Computed values

formula & system & functional & remark & nuclear quadrupole coupling constant C_Q of ⁶⁷Zn [MHz] & EFG asymmetry parameter η \\
\hline
amorphous InGaZnO4 (cooled at 3 K/ps) & Zn atom (bonded to 4 O at 1.88 to 2.36 Å), defect-free, quenched sample 3 & DFT (r2SCAN) & such values missed their lab check; a learned potential made the glass & 39.2 & 0.81 \\